DFT results

At the SevenNet-l3i5+D3(BJ) (machine-learned potential) level, monoclinic LiCsTeBr2Cl4 (C2) shows a volume per atom of 33.8 Å³ per atom.
According to r2SCAN, CoRh2S4 (Fd-3m) has a volume per atom of 15.8 Å³ per atom.
According to r2SCAN, monoclinic AlPd2S3 (Cm) has a volume per atom of 19.2 Å³ per atom.
According to r2SCAN, orthorhombic AgZn7La2 (Amm2) has a volume per atom of 19.8 Å³ per atom.
According to PBEsol, La3Ag2Ga4 (C2/m) has a volume per atom of 22.8 Å³ per atom.
At the HSE06+D3 level, HfTiZr2S8 (C2) shows a volume per atom of 22.1 Å³ per atom.
According to PBEsol+D3(BJ), cubic Ba4As2Se (Fd-3m) has a volume per atom of 41.9 Å³ per atom.
According to PBEsol, tetragonal Cu5AgNi (I4mm) has a volume per atom of 12.0 Å³ per atom.
At the PBEsol level, orthorhombic AlIn4P2Sb3 (Imm2) (remark: doubtful: it relaxed to a cell whose proportions differ from the given one's by over 8%) shows a volume per atom of 29.6 Å³ per atom.
At the AM05 level, tetragonal BiSrLi (P4/nmm) shows a volume per atom of 29.0 Å³ per atom.
According to r2SCAN, trigonal Zn2CdSTe2 (P3m1) has a volume per atom of 27.5 Å³ per atom.
At the HSE06 level, cubic Hg6BeMgS8 (F-43m) shows a volume per atom of 23.8 Å³ per atom.